Calculated properties

Ga6N5P (P31m) by DFT (PBEsol) → lowest zone-center optical phonon frequency (negative if imaginary) 121.0 cm^-1, mean clamped-ion dielectric constant 7.042, mean κ_lat (T = 300 K) 74.22 W/m·K, phonon thermal conductivity κph in the plane normal to c at room temperature 70.75 W/m·K, c-axis component of the lattice thermal conductivity tensor at room temperature 81.16 W/m·K, isotropic average of the lattice thermal conductivity tensor at room temperature in the absence of isotopic disorder 80.26 W/m·K
tetragonal SrAu2O2 (I4_1/amd, no. 141) by r²SCAN+D4 → lowest zone-center optical phonon frequency (negative if imaginary) -88.55 cm^-1, mean clamped-ion dielectric constant 6.229, directionally averaged long-wavelength refractive index 2.496
monoclinic CdAu2GeS2Se2 (C2, no. 5) by DFT (PBEsol) → lowest zone-center optical phonon frequency (negative if imaginary) 33.37 cm^-1
Y2Rh (Fm-3m) by DFT (PBEsol) → lowest zone-center optical phonon frequency (negative if imaginary) 136.2 cm^-1
cubic KNa2As (Fm-3m, no. 225) by HSE06 hybrid DFT → lowest zone-center optical phonon frequency (negative if imaginary) 100.6 cm^-1
rhombohedral YSc2AlN4 (R-3m, no. 166), at p = 9 GPa by r2SCAN meta-GGA → lowest zone-center optical phonon frequency (negative if imaginary) 147.6 cm^-1
tetragonal barium peroxide (I4/mmm, no. 139), applied [001]–[110] shear of +1.5% by DFT (PBEsol) → lowest zone-center optical phonon frequency (negative if imaginary) 162.9 cm^-1, mean clamped-ion dielectric constant 3.672, directionally averaged long-wavelength refractive index 1.916 [measured: unstrained BaO2 (I4/mmm): refractive index 1.775 (at 589 nm, middle principal value)]
hexagonal Ta4AlC2As (P-6m2, no. 187) by DFT (PBEsol) → lowest zone-center optical phonon frequency (negative if imaginary) 74.34 cm^-1, phonon-limited basal-plane resistivity at room temperature 13.83 μΩ·cm, e-ph resistivity at room temperature (I ∥ c) 63.03 μΩ·cm, dimensionless electron–phonon coupling λel-ph 0.365, electron mean free path at room temperature 8.245 nm
rhombohedral MgRh5 (R32, no. 155), at p = 12 GPa by PET-OMAD-S (machine-learned potential) → lowest zone-center optical phonon frequency (negative if imaginary) 145.1 cm^-1
tetragonal La2TiNbGe2 (P-4m2, no. 115), +1% (001) biaxial strain by HISS → lowest zone-center optical phonon frequency (negative if imaginary) 83.26 cm^-1
Mg4IrRhGe2 (P-6m2) by MACE-MPA-0 (machine-learned potential) → lowest zone-center optical phonon frequency (negative if imaginary) 78.38 cm^-1
rhombohedral Mg2Pb3S5 (R-3m, no. 166), [1-100] axis strained by +2%, remaining dimensions unchanged by r2SCAN meta-GGA → lowest zone-center optical phonon frequency (negative if imaginary) 34.33 cm^-1
hexagonal CaYPd4Mg2 (P-6m2, no. 187) by MACE-MPA-0 (machine-learned potential) → lowest zone-center optical phonon frequency (negative if imaginary) 62.25 cm^-1
orthorhombic ordered Ba0.5Ca0.5BiO2I (Amm2, no. 38) by DFT (PBEsol) → lowest zone-center optical phonon frequency (negative if imaginary) 44.42 cm^-1, mean clamped-ion dielectric constant 5.181, directionally averaged long-wavelength refractive index 2.276
hexagonal MgNi2In (P6_3/mmc, no. 194) by SevenNet-0 (machine-learned potential) → lowest zone-center optical phonon frequency (negative if imaginary) 76.99 cm^-1
tetragonal CsCd4As3 (P4/mmm, no. 123) by DFT (PBEsol) → lowest zone-center optical phonon frequency (negative if imaginary) 23.26 cm^-1, mean κ_lat (T = 300 K) 0.851 W/m·K, phonon thermal conductivity κph in the plane normal to c at room temperature 1.081 W/m·K, c-axis component of the lattice thermal conductivity tensor at room temperature 0.392 W/m·K, isotropic average of the lattice thermal conductivity tensor at room temperature in the absence of isotopic disorder 0.853 W/m·K
hexagonal BaMg3Te4 (P6_3/mmc, no. 194) by r2SCAN meta-GGA → lowest zone-center optical phonon frequency (negative if imaginary) 25.12 cm^-1, mean clamped-ion dielectric constant 7.221, directionally averaged long-wavelength refractive index 2.687
W3Te4 (P63/m) by r2SCAN meta-GGA → lowest zone-center optical phonon frequency (negative if imaginary) 47.37 cm^-1
tetragonal lanthanum oxyselenide (La2O2Se) (I4/mmm, no. 139) by DFT (PBEsol) → lowest zone-center optical phonon frequency (negative if imaginary) 76.26 cm^-1, mean κ_lat (T = 300 K) 9.108 W/m·K, phonon thermal conductivity κph in the plane normal to c at room temperature 11.31 W/m·K, c-axis component of the lattice thermal conductivity tensor at room temperature 4.702 W/m·K, isotropic average of the lattice thermal conductivity tensor at room temperature in the absence of isotopic disorder 9.284 W/m·K
hexagonal plutonium trichloride (PuCl3) (P6_3/m, no. 176), +1.5% (0001) biaxial strain by DFT (PBEsol) → lowest zone-center optical phonon frequency (negative if imaginary) -55.53 cm^-1
monoclinic Lu3H3I2ClBr3 (Cm, no. 8) by PET-OMat-S+D3(BJ) (machine-learned potential) → lowest zone-center optical phonon frequency (negative if imaginary) 78.72 cm^-1
monoclinic TiCr5 (C2/m, no. 12) by DFT (PBEsol) → lowest zone-center optical phonon frequency (negative if imaginary) 216.2 cm^-1
triclinic Nb2MoO8 (P1, no. 1), +1.6% (001) biaxial strain by r2SCAN meta-GGA → lowest zone-center optical phonon frequency (negative if imaginary) 62.92 cm^-1, mean clamped-ion dielectric constant 4.669, directionally averaged long-wavelength refractive index 2.161
RbCu3SSe (P3m1) by r2SCAN meta-GGA → lowest zone-center optical phonon frequency (negative if imaginary) 67.71 cm^-1
orthorhombic ordered Hf0.5Zr0.5O2 (Cmmm, no. 65), +1.5% (100) biaxial strain by r2SCAN meta-GGA → lowest zone-center optical phonon frequency (negative if imaginary) 105.5 cm^-1, mean κ_lat (T = 300 K) 14.21 W/m·K, isotropic average of the lattice thermal conductivity tensor at room temperature in the absence of isotopic disorder 14.31 W/m·K
tetragonal Sr2SeH2 (I4/mmm, no. 139), applied [110]–[001] shear of +4.5% by r2SCAN meta-GGA → lowest zone-center optical phonon frequency (negative if imaginary) 86.97 cm^-1, mean clamped-ion dielectric constant 4.556, directionally averaged long-wavelength refractive index 2.134
rhombohedral BaSbO3 (R-3, no. 148), with the lattice vectors of BaBiO3 by SevenNet-l3i5 (machine-learned potential) → lowest zone-center optical phonon frequency (negative if imaginary) 24.40 cm^-1
tetragonal La2AuAl7 (P-4m2, no. 115) by DFT (PBEsol) → lowest zone-center optical phonon frequency (negative if imaginary) 23.70 cm^-1
rhombohedral ordered ZnS0.5Te0.5 (R3m, no. 160) by HSE06 hybrid DFT → lowest zone-center optical phonon frequency (negative if imaginary) 37.65 cm^-1
orthorhombic V2Mn3Al (Cmmm, no. 65), -0.8% [100] uniaxial strain by DFT (PBEsol) (remark: doubtful) → lowest zone-center optical phonon frequency (negative if imaginary) 176.9 cm^-1
tetragonal Ti3MoCuNi (I4/mmm, no. 139) by CHGNet 0.3.0 (machine-learned potential) → lowest zone-center optical phonon frequency (negative if imaginary) 36.80 cm^-1
CoSi (Pnma), +2.4% biaxial strain in the (001) plane, other dimensions held by r2SCAN meta-GGA → lowest zone-center optical phonon frequency (negative if imaginary) 151.8 cm^-1